AgCu₂Hf₃ (Cmm2) | LDA (remark: doubtful: it includes the strain energy of another functional's geometry) | E_mix (ref. HfCu and HfAg, both P4/nmm): 23.05 meV/atom
AgCuHf₂ (Cmm2) | optB88-vdW (remark: doubtful: it includes the strain energy of another functional's geometry) | E_mix (ref. HfCu and HfAg, both P4/nmm): 13.89 meV/atom